Compound; Space group; System; Theory; Remark; Result
Rb₄SeTe; No. 166; (112̄0)-plane biaxial strain: -1.2%; evGW0@r²SCAN; -; calculated E_g 3.6 eV
Na2ThBr6; P-31m; -; rVV10; doubtful; average electron effective mass 8.98 m_e
HfZrIr4Ga2; Cmmm; -; SevenNet-l3i5 (machine-learned potential); -; "polycrystalline transverse sound velocity 1.927 km/s; Debye temperature (elastic) 257.2 K"
Sr₂AsPS₆; No. 146; -; mBEEF; doubtful: it includes the strain energy of another functional's geometry; formation energy per atom -1.1 eV atom⁻¹
Ti3Ir2PtAl3; P-62m; -; TM; -; formation energy per atom -0.8 eV atom⁻¹
LiLa₂CuO₂S₂; No. 115; -; TASK; doubtful; hole effective mass (harmonic mean over directions) 0.992 m_e
BiInSb₂S₆; No. 44; -; WC; doubtful: it relaxed to a cell whose proportions differ from the given one's by over 8%; electronic DOS in a window of about ±0.2 eV centered on the Fermi energy 0.404 states/eV per atom
Cs₂Sb₂STe₂Se; No. 1; -; HSE06; -; calculated E_g 2.0 eV